{"formula": "Al4NP2As", "sg": "Pmm2", "xc": "r²SCAN+D3(BJ)-ATM", "remark": "doubtful", "conduction-band effective mass [m0]": 0.26}
{"formula": "hexagonal YZn3N3", "sg": "P6_3/mmc", "xc": "SOGGA11", "conduction-band effective mass [m0]": 0.16}
{"formula": "tetragonal Ga4SnSb2S", "sg": "I-42m", "xc": "TASK", "conduction-band effective mass [m0]": 0.06}
{"formula": "Na5LiCl3Br3", "sg": "P1", "xc": "r²SCAN+rVV10", "conduction-band effective mass [m0]": 0.44}